First-principles data

r2SCAN+rVV10 predicts that CoSi2(111) deposited on ScN(100) has a closest atomic contact across the interface of 1.84 Å and an interface dipole barrier of 2.09 eV.